Calculated properties

When the Y<sub>Al</sub>–V<sub>N</sub> complex in aluminium nitride (AlN) (charge +2, spin 1/2, about Cs symmetry, nucleus: Al with 3 N at 1.82 to 1.85 Å, with the most spin, mean of 2 alike) is calculated with HSE06 (remark: the isotropic part lacks core polarization), the a<sub>iso</sub>(²⁷Al) is 63.7 MHz and the b(²⁷Al) = (A<sub>∥</sub> − A<sub>iso</sub>)/2 is 14.5 MHz. When C on O's site next to La on Al's site in alpha-Al2O3 (space group R-3c) (charge -1, spin 1/2, about C1 symmetry, nucleus: Al with 5 O at 1.89 to 2.04 Å and 1 C at 1.96 Å, 1.96 Å from the atom with the most spin) is calculated with PBEsol on HSE06 geometries (remark: the isotropic part lacks core polarization), the a<sub>iso</sub>(²⁷Al) is -22.6 MHz and the b(²⁷Al) = (A<sub>∥</sub> − A<sub>iso</sub>)/2 is 1.68 MHz.